Calculated properties

compound; method; remark; electron barrier [eV]; hole barrier [eV]
Er(10-10) (P6_3/mmc)/GeS(100) (Pnma) contact; r2SCAN+rVV10 with HSE06 band edges; "this method failed a lab check: a barrier's change between two metals on one substrate; 4f levels left out"; 0.34; 1.35
CoSi2/H-terminated diamond(111) interface; r2SCAN with HSE06 band edges; this method failed its lab check; 4.80; 0.50
PdSi/Si(111) interface, with interfacial Ir; r2SCAN with HSE06 band edges; this method failed its lab check; 0.59; 0.52
NbGa3(101) (I4/mmm)/LaOF(101) (P4/nmm) contact; r2SCAN+rVV10 with HSE06 band edges; this method failed a lab check: a barrier's change between two metals on one substrate; 2.78; 3.62